crystal, space group, system, functional, remark, result
RuNiPtGa, F-43m, -, MACE-MPA-0 (machine-learned potential), without LO-TO splitting, maximum zone-center phonon frequency (no LO-TO splitting) 179 1/cm
ordered AlP₀.₆As₀.₄, C2, -, DFT (r2SCAN), -, orientationally averaged effective hole mass (harmonic average) 0.330 mₑ; G_Hill 49.38 GPa; Hill-averaged Young's modulus 124.1 GPa; VRH Poisson's ratio 0.257; calculated Vickers hardness (empirical relation) 7.456 GPa
CaGaAsO, P6₃mc, -, HISS, -, lowest optical-branch frequency at the BZ center (negative for an imaginary mode) 54.81 1/cm
ordered CoNiSn₀.₅Si₀.₅, Pmc2₁, -, PBEsol+DMFT, -, largest screened d-shell local moment in the paramagnetic phase 0.342 μ_B; largest equal-time local magnetic moment of any d shell 1.420 μ_B; quasiparticle mass enhancement 1/Z 1.559
BaIn₂, P6/mmm, -, DFT (PBEsol), doubtful, average DOS within approximately ±0.4 eV of the Fermi level 0.679 states/eV per atom
WMo₂Te₆, C2/m, +2.4% (001) biaxial strain, HISS, -, calculated band gap 0.00 eV
CdPbAs₂, Amm2, -, PET-OMAD-S (machine-learned potential), without LO-TO splitting, maximum zone-center phonon frequency (no LO-TO splitting) 221 1/cm
ordered Sc₃Cu₂Al₀.₅In₀.₅, Pmmm, -, PET-OMat-S (machine-learned potential), -, mean atomic volume 18.5 Å³ per atom
orthorhombic KNbO₃, -, at p = 7.5 GPa, DFT (r2SCAN), -, me* 0.46 mₑ
SrCaCu4O6, Pmm2, -, DFT (PBEsol), -, mean atomic volume 12.5 Å³ per atom
Mn2Al, P-62m, -, AM05+SOC, -, average DOS within approximately ±0.2 eV of the Fermi level 1.406 states/eV per atom; maximum site-projected spin moment 1.402 μ_B; max. abs. orbital moment on a single atom 0.011 μ_B
Na₂CoF₂Cl₂, C2/m, ++−− spin pattern, hybrid DFT (HSE06), -, calculated band gap 4.65 eV
In3Ga3Al4P6As4, Cm, -, DFT (r2SCAN), -, mean distance between the arsenic site and the 4 closest atoms 2.482 Å
Ta₅Nb₄, Fmmm, uniaxial strain ∥ [010]: -1.5%, PET-OMAD-S (machine-learned potential), -, mean atomic volume 17.6 Å³ per atom
Co₂Pt₆Ni, Fmmm, -, PET-OMat-S (machine-learned potential), -, lowest optical-branch frequency at the BZ center (negative for an imaginary mode) 89.74 1/cm
wolframite-type MnMoO₄, -, -2.25% (001) biaxial strain, hybrid DFT (HSE06), -, maximum site-projected spin moment 4.471 μ_B